First-principles data

Within PBEsol, the Ti2SO (010) surface [Imm2] (d_slab = 9.2 Å) is found to have a surface energy of 1.87 J/m².
the M'-YTaO4 (010) surface [P2/c] (d_slab = 11.1 Å) was studied in PET-MAD-S 1.6 (machine-learned potential), where its surface energy equals 0.85 J/m².
Cs2SnI3Cl3 [Fmm2] was studied in PBEsol (remark: doubtful: it includes the strain energy of another functional's geometry), where its energy of mixing from Cs2SnI6 and Cs2SnCl6 in the Fm-3m structure equals 21.34 meV/atom.
Within AM05, NbTi3C4 [Pmmm] is found to have a density of states within about 0.4 eV of the Fermi level of 0.245 states/eV per atom.
InCu3O2 [R-3m] was studied in PBEsol, where its lattice constant c equals 9.729 Å.
A neutral iron vacancy (V_Fe) in H4FeO2Cl2 [C2/m] (36-atom simulation cell) was studied in PBEsol+U, where its net spin moment of the cell equals 14 μB and its largest spin moment on one atom equals 4.268 μB.
Si3C2 [R3m] was studied in PBE+D3(BJ), where its density of states within about 0.4 eV of the Fermi level equals 0.145 states/eV per atom.
A freestanding sheet of ZrPtSb2Br2 [Pm] (layer count 1) was studied in rVV10 (remark: doubtful: the cells may differ in a second way, such as a distortion that only some of them made, so their differences needn't come from the stated change), where its density of states within about 0.2 eV of the Fermi level equals 0.576 states/eV per atom.